Simulation summary

1. W2Re5CN2 [P-6m2]: r²SCAN density 18.55 g/cm³, energy above competing phases 82 meV/atom, cohesive energy 7.22 eV/atom, states at Fermi level 0.37 per eV per atom